An O atom (bonded to 1 In and 3 Ga; 3.38 Å from the defect) at an O vacancy (charge 0; the missing O was bonded to 3 In and 1 Ga; nearest metals In at 1.8 Å, In at 2.0 Å, Ga at 2.1 Å, In at 2.7 Å and Ga at 3.7 Å) in amorphous In-Ga-O with In:Ga = 3:1 was studied in r²SCAN (remark: such values missed their lab check; a learned potential made the glass; it may ionize in a larger cell), where its ¹⁷O NMR quadrupolar coupling parameter C_Q equals 3.04 MHz and its ηQ equals 0.28.
The reaction 1/2 Br2(g) → Br(surface) on initially bare Mo(100), after adsorbing 15.2 Br per nm² (0.79 nm² cell) was studied in rev-vdW-DF2//r²SCAN+rVV10 (remark: r2SCAN+rVV10 missed its lab check; a rebuilt layer, which a real surface needn't reach; r2SCAN+rVV10's magnetism here may be an artefact), where its coverage-averaged reaction energy, 0 → this coverage equals -1.77 eV and its average reaction energy from 10.1 per nm² to this coverage equals -0.46 eV.
Within HSE06 on r²SCAN geometries, an In atom (bonded to 5 O; to 6 O without the defect; 2.47 Å from the defect) at an O vacancy (charge +2; the missing O was bonded to 2 In and 1 Zn; nearest metals Zn at 1.7 Å, In at 2.5 Å, In at 2.6 Å, In at 3.4 Å and In at 3.5 Å) in non-crystalline In–Ga–Zn oxide with [In]:[Ga]:[Zn] = 10:1:1 (remark: such values missed their lab check, which had only other elements; a learned potential made the glass) is found to have a ¹¹⁵In quadrupole coupling C_Q (eQV_zz/h) of 183 MHz.
An O atom (bonded to 2 Si at 1.61 to 1.65 Å with an angle of 145°; 4.0 Å from the defect's centre; 0.4 Å into the amorphous SiO2 from the interface) at interstitial O (charge 0; 2.0 Å into the Si from the interface) in a stack of SiO₂ on (110)-oriented Si was studied in PBEsol ΔSCF on HSE06 geometries (remark: atoms' shifts narrowly missed their lab check; one small model of the interface), where its O 1s chemical shift relative to the same atom in the absence of the defect equals 0.08 eV, its initial-state O 1s binding energy shift relative to the same atom in the defect-free structure equals 0.05 eV and its final-state component of the O 1s CLS vs. the same atom in the defect-free cell equals 0.03 eV.